First-principles data

compound & symmetry & method & result \\
\hline
MoTl2O2F4 & Ama2 & r2SCAN & EFG Vzz (Mo) 10.9 ×10²¹ V/m²; electric field gradient asymmetry η at the molybdenum nucleus 0.54; absolute value of eQV_zz/h at the molybdenum nucleus 5.78 MHz; highest ν_NQR(Mo) 1.65 MHz; EFG Vzz (O) 5.50 ×10²¹ V/m²; electric field gradient asymmetry η at the oxygen nucleus 0.22 \\
TaRb3Te2Se2 & Fmm2 & r²SCAN+rVV10 & EFG Vzz (Ta) -4.00 ×10²¹ V/m²; electric field gradient asymmetry η at the tantalum nucleus 0.28; absolute value of eQV_zz/h at the tantalum nucleus 307 MHz; highest ν_NQR(Ta) 65.2 MHz; EFG Vzz (Te) -7.64 ×10²¹ V/m²; electric field gradient asymmetry η at the tellurium nucleus 0.89 \\
BaPtCl6 & C2/c & r²SCAN+rVV10 & EFG Vzz (Ba) -2.93 ×10²¹ V/m²; electric field gradient asymmetry η at the barium nucleus 0.38; absolute value of eQV_zz/h at the barium nucleus 16.7 MHz; highest ν_NQR(Ba) 8.57 MHz \\
Sn2Al2GaRhSc3 & Amm2 & r2SCAN & EFG Vzz (Al) -2.80 ×10²¹ V/m²; electric field gradient asymmetry η at the aluminum nucleus 0.28; absolute value of eQV_zz/h at the aluminum nucleus 9.94 MHz; highest ν_NQR(Al) 2.94 MHz; EFG Vzz (Sn) -11.0 ×10²¹ V/m²; electric field gradient asymmetry η at the tin nucleus 0.44 \\
RhPt3Zn4 & P4/mmm & r2SCAN & EFG Vzz (Zn) -0.26 ×10²¹ V/m²; electric field gradient asymmetry η at the zinc nucleus 0.38; absolute value of eQV_zz/h at the zinc nucleus 0.773 MHz; highest ν_NQR(Zn) 0.226 MHz \\
TiSnS3 & P21/m & r²SCAN+rVV10 & EFG Vzz (Ti) -1.10 ×10²¹ V/m²; electric field gradient asymmetry η at the titanium nucleus 0.34; absolute value of eQV_zz/h at the titanium nucleus 6.56 MHz; highest ν_NQR(Ti) 1.39 MHz; EFG Vzz (Sn) 9.53 ×10²¹ V/m²; electric field gradient asymmetry η at the tin nucleus 0.89 \\
In5Cu2La4 & P2/m & r2SCAN & EFG Vzz (Cu) 4.48 ×10²¹ V/m²; electric field gradient asymmetry η at the copper nucleus 0.79; absolute value of eQV_zz/h at the copper nucleus 23.8 MHz; highest ν_NQR(Cu) 13.1 MHz \\
Al2Zn3Pd3 & P-62m & r2SCAN & EFG Vzz (Pd) -7.12 ×10²¹ V/m²; electric field gradient asymmetry η at the palladium nucleus 0.11; absolute value of eQV_zz/h at the palladium nucleus 114 MHz; highest ν_NQR(Pd) 34.0 MHz; EFG Vzz (Zn) -5.32 ×10²¹ V/m²; electric field gradient asymmetry η at the zinc nucleus 0.46 \\
RbAg2ZnF5 & Immm & r2SCAN & EFG Vzz (Rb) 4.23 ×10²¹ V/m²; electric field gradient asymmetry η at the rubidium nucleus 0.05; absolute value of eQV_zz/h at the rubidium nucleus 13.7 MHz; highest ν_NQR(Rb) 6.83 MHz; EFG Vzz (Ag) 4.40 ×10²¹ V/m²; electric field gradient asymmetry η at the silver nucleus 0.71 \\
Al4Pt2Sc & Pnma & r2SCAN & EFG Vzz (Sc) 2.84 ×10²¹ V/m²; electric field gradient asymmetry η at the scandium nucleus 0.23; absolute value of eQV_zz/h at the scandium nucleus 15.1 MHz; highest ν_NQR(Sc) 3.21 MHz \\
Ni2VNb & P4/mmm & r2SCAN & EFG Vzz (Nb) -3.21 ×10²¹ V/m²; electric field gradient asymmetry η at the niobium nucleus 0.00; absolute value of eQV_zz/h at the niobium nucleus 24.8 MHz; highest ν_NQR(Nb) 4.14 MHz; EFG Vzz (V) 0.67 ×10²¹ V/m²; electric field gradient asymmetry η at the vanadium nucleus 0.00 \\
Rh6Hf2B & Fm-3m & r2SCAN & EFG Vzz (Hf) 0.00 ×10²¹ V/m²; EFG Vzz (Rh) -2.80 ×10²¹ V/m²; electric field gradient asymmetry η at the rhodium nucleus 0.00; EFG Vzz (B) 0.00 ×10²¹ V/m² \\